First-principles data

At the r2SCAN level, orthorhombic LaPt (Cmcm) shows a plasma frequency ω_p of 5.3 eV, a v_F,rms of 0.62 ×10⁶ m/s, a Fermi-level density of states g(E_F) summed over spin of 0.72 per eV per atom, an electron–phonon coupling constant λ of 0.45, an electron-phonon coupling parameter for transport of 0.43 and a median phonon energy weighted by α_tr²F(ω)/ω of 9.0 meV.
At the r2SCAN level, Mg2Ni3Si Laves phase shows an ω_p (E ∥ a) of 2.7 eV and a c-axis plasma frequency of 5.3 eV.
At the r2SCAN level, tetragonal Hf2Pd (I4/mmm) shows an ω_p (E ∥ a) of 4.8 eV and a c-axis plasma frequency of 4.6 eV.
At the PBEsol level, Co5Ga (C2/m) shows a spin-resolved plasma frequency (majority channel) of 4.3 eV, a N(E_F) for majority spin of 0.20 per eV per atom, a λ (majority spin) of 0.11, a transport e-ph coupling strength of majority-spin electrons of 0.12, a spin-resolved plasma frequency (minority channel) of 2.4 eV and a minority-spin electronic density of states N_↓(E_F) of 0.90 per eV per atom.
According to r2SCAN, tetragonal HfAu (P4/nmm) has a plasma frequency ω_p of 4.5 eV, a v_F,rms of 0.57 ×10⁶ m/s, a Fermi-level density of states g(E_F) summed over spin of 0.46 per eV per atom, an electron–phonon coupling constant λ of 0.26, an electron-phonon coupling parameter for transport of 0.28 and a median phonon energy weighted by α_tr²F(ω)/ω of 12 meV.
According to r2SCAN, Ca3Al2Si2 (Immm) has an ω_p (E ∥ a) of 3.2 eV, a plasma frequency along the b axis of 3.1 eV and a c-axis plasma frequency of 0.97 eV.
At the PBEsol with spin–orbit coupling level, tetragonal TaMoC (P4/nmm) shows an ω_p (E ∥ a) of 6.0 eV and a c-axis plasma frequency of 5.5 eV.
At the PBEsol with spin–orbit coupling level, B33 HfNi (Cmcm) shows a plasma frequency ω_p of 3.8 eV, a v_F,rms of 0.38 ×10⁶ m/s, a Fermi-level density of states g(E_F) summed over spin of 0.58 per eV per atom, an electron–phonon coupling constant λ of 0.38, an electron-phonon coupling parameter for transport of 0.37 and a median phonon energy weighted by α_tr²F(ω)/ω of 12 meV.
According to r2SCAN, YCuIn (P-62m) has a plasma frequency ω_p of 3.7 eV, a v_F,rms of 0.54 ×10⁶ m/s, a Fermi-level density of states g(E_F) summed over spin of 0.38 per eV per atom, an electron–phonon coupling constant λ of 0.24, an electron-phonon coupling parameter for transport of 0.30 and a median phonon energy weighted by α_tr²F(ω)/ω of 12 meV.
At the r2SCAN level, tetragonal Ti6C2N (P42/mnm) shows an ω_p (E ∥ a) of 3.5 eV and a c-axis plasma frequency of 4.1 eV.
According to r2SCAN, monoclinic ZrTiTe4 (P2/m) has a plasma frequency ω_p of 1.8 eV, a v_F,rms of 0.37 ×10⁶ m/s, a Fermi-level density of states g(E_F) summed over spin of 0.29 per eV per atom, an electron–phonon coupling constant λ of 0.35, an electron-phonon coupling parameter for transport of 0.54 and a median phonon energy weighted by α_tr²F(ω)/ω of 11 meV.
According to PBEsol with spin–orbit coupling, hexagonal WAl5 (P6322) has a plasma frequency ω_p of 3.9 eV, a v_F,rms of 0.73 ×10⁶ m/s, a ħω_ln of 25 meV, a λ-weighted rms phonon frequency √⟨ω²⟩ of 30 meV, an EPC constant λ × second moment of the phonon energy ⟨ω²⟩ of 150 meV² and a phonon energy ħω where cumulative λ(ω) reaches λ/2 of 26 meV.
At the r2SCAN level, orthorhombic Cu6AlGe (Pmm2) shows a plasma frequency ω_p of 7.3 eV, a v_F,rms of 0.95 ×10⁶ m/s, a ħω_ln of 16 meV, a λ-weighted rms phonon frequency √⟨ω²⟩ of 20 meV, an EPC constant λ × second moment of the phonon energy ⟨ω²⟩ of 110 meV² and a phonon energy ħω where cumulative λ(ω) reaches λ/2 of 16 meV.
At the PBEsol with spin–orbit coupling level, rhombohedral Sn5Te6 (R-3m) shows a plasma frequency ω_p of 2.9 eV, a v_F,rms of 0.49 ×10⁶ m/s, a Fermi-level density of states g(E_F) summed over spin of 0.42 per eV per atom, an electron–phonon coupling constant λ of 0.49, an electron-phonon coupling parameter for transport of 0.52 and a median phonon energy weighted by α_tr²F(ω)/ω of 7.8 meV.
According to r2SCAN, cubic Y4Rh7Sn6 (Im-3m) has a plasma frequency ω_p of 2.9 eV, a v_F,rms of 0.34 ×10⁶ m/s, a Fermi-level density of states g(E_F) summed over spin of 0.53 per eV per atom, an electron–phonon coupling constant λ of 0.34, an electron-phonon coupling parameter for transport of 0.34 and a median phonon energy weighted by α_tr²F(ω)/ω of 14 meV.
According to r2SCAN, Ba3Nb2O7 (I4/mmm) has an ω_p (E ∥ a) of 4.0 eV and a c-axis plasma frequency of 0.93 eV.